Simulation summary

potassium cyanide (KCN) [R3m, No. 160] by BEEF-vdW => V/N 21 A^3/atom
C4H8N3O4As [P1, No. 1], 0.5 GPa by rVV10 => V/N 10 A^3/atom
As1 Bi2 Se2 [C2/m, No. 12], 4 GPa by PET-OMAD-S+D3(BJ) (machine-learned potential) => V/N 23 A^3/atom
HfW3N2 [P4mm] by r2SCAN => V/N 13 A^3/atom